First-principles data

1. KAgO2 (space group Cmcm, #63): AM05 formation energy -0.72 eV/atom
2. (100)-oriented Mg2Ir3Zn6 surface (space group C2/m, #12), slab thickness = 8.6 Å: PBEsol surface energy 1.57 J/m2
3. MgAg6Al (space group P4/mmm, #123): optPBE-vdW density of states within about 0.4 eV of the Fermi level 0.282 states/eV per atom
4. (010)-oriented Ba3Sc2Bi4 surface (space group C2/m, #12), slab thickness = 9.9 Å: r²SCAN electron affinity 2.98 eV
5. (11-20)-oriented Co2Ag2Cu surface (space group R3m, #160), slab thickness = 8.0 Å: PBEsol magnetic moment 0.67 μB/atom
6. (010)-oriented ordered InP0.4Sb0.6 surface (space group Immm, #71), slab thickness = 5.8 Å: r²SCAN mean distance to the nearest neighbour 2.776 Å, distance between the film's outermost nuclei 4.549 Å, shortest distance between two atoms 2.619 Å
7. nickel (Ni), (111) face, slab thickness = 10.0 Å: LDA (remark: doubtful: it includes the strain energy of another functional's geometry) surface energy 2.52 J/m2 [experimental value: Ni (Fm-3m): mean surface energy 2.28 J/m²]
8. (100)-oriented ordered In0.5Al0.5Sb surface (space group P-4m2, #115), slab thickness = 20.2 Å: SOGGA (remark: doubtful: it includes the strain energy of another functional's geometry) surface energy 0.54 J/m2